{"formula": "tetragonal GaSi3Sr2Zn4", "sg": "P-4m2", "xc": "DFT (r2SCAN)", "permittivity at 633 nm (ε1)": 11, "permittivity at 633 nm (ε2)": 17}
{"formula": "Zr3Ag2", "sg": "I4/mmm", "xc": "DFT (r2SCAN)", "bulk modulus [GPa]": 106}